stannite-type Cu₂FeGeS₄, +1.6% [001] uniaxial strain; PBE (remark: not the ground state); net magnetic moment μ 0.49 μ_B/atom
FeCoNi₂ (Pmmm, no. 47); PBEsol (remark: not the ground state); net magnetic moment μ 0.00 μ_B/atom